According to TASK, the (11-20) surface of CsTlTe [P3m1] (12.4 Å film) has an IP of 3.57 eV.
At the DFT (r2SCAN) level, Cu2ZnGeS2Se2(110) surface [No. 31] (slab thickness = 10.0 Å) shows an IP of 5.04 eV.
At the HSE12 level, a (100) film of Rb2NaMnF6 (around 12 angstroms thick, outermost fluorine swapped out for hydrogen) shows an IP of 4.97 eV.
According to DFT (r2SCAN), a (10-10) film of MgCd3Zn2S6 (about 12 Å thick ({11-20} on the underlying hexagonal axes), with Te for the outermost S) has an IP of 6.20 eV.